Calculations on CaYBiTe2 (P4/nmm) with r2SCAN+rVV10 yield a calculated electronic band gap of 0.0 eV.

With the RPA on a reaction (on r2SCAN's orbitals, with some energies from r2SCAN+rVV10), we obtain for Ga2BiSb (I-42d) (reaction: uptake_O2) (remark: from its rivals) a RPA-calculated energy liberated on incorporation of O2 of 7.31 eV per molecule.

With HSE, we obtain for Lu6TeO12 (R-3) a calculated minimum direct band gap of 4.79 eV, a calculated SOC-corrected band gap of 4.67 eV, a mass density of 9.26 g/cm^3 and a decomposition energy ΔEd (compound minus competing phases) of -28 meV atom⁻¹.

Calculations on NbTi3Fe3KO12 (R3) with r2SCAN+U yield a calculated minimum direct band gap of 1.70 eV.

With HSE, we obtain for chalcopyrite BeGeP2 a calculated minimum direct band gap of 1.92 eV and a calculated SOC-corrected band gap of 1.58 eV.

With r²SCAN, we obtain for ZnAg2SiTe4 (Pc) a calculated electronic band gap of 1.2 eV.

Calculations on Ba5C24F8 (P-3) with r²SCAN yield a width of the photon-energy interval showing hyperbolic behaviour of 0.79 eV, a C*ab of 6, a L* value of 38, a CIELAB a* of 5, a b* (yellowness/blueness) of -2 and a minimum plasma frequency over polarization directions of 0.02 eV.

Calculations on Pd5BaSb4(121) (P4/n) with r²SCAN (remark: perhaps lowered by a distortion) yield a specific surface energy of 0.6 J m⁻².